First-principles data

We ran r²SCAN+D3(BJ) on Hg<sub>2</sub>Cd<sub>2</sub>S<sub>2</sub>TeSe (space group P4/mmm) and found that its D(E) averaged from about 0.2 eV below to about 0.2 eV above E<sub>F</sub> is 0.262 states/eV per atom.
We ran AM05 on RuPt<sub>4</sub>Ni<sub>3</sub> (space group I4/mmm) and found that its D(E) averaged from about 0.2 eV below to about 0.2 eV above E<sub>F</sub> is 1.671 states/eV per atom, its near-E<sub>F</sub> spin polarization is -34.08 % and its highest spin moment of any atom is 0.579 μB.
We ran PBEsol on La<sub>5</sub>As<sub>4</sub>P (space group I4/mmm) and found that its D(E) averaged from about 0.2 eV below to about 0.2 eV above E<sub>F</sub> is 0.108 states/eV per atom.
We ran HLE17 on Re2Ir3Zn (space group P4/mmm) and found that its D(E) averaged from about 0.2 eV below to about 0.2 eV above E<sub>F</sub> is 0.755 states/eV per atom.